First-principles data

Q: What does RPBE ΔSCF on r2SCAN+rVV10 geometries give for a surface Ru atom (bonded to 6 Al and 4 Ru, and to Cl of the adsorbate; 0.1 Å above the adsorbate-free surface's top heavy atom; one of 2 alike) beside reacted SiH3Cl (split into SiH (on Ru), 2 × H (on Ru) and Cl (on Al and Ru)) on RuAl(110) (clean surface) (coverage 1.00 per nm²) (remark: its lab check passed, but had no case like this; other products may be lower)?
A: The core-level Ru 3d5/2 binding-energy shift (relative to the substrate's own line) is -0.01 eV.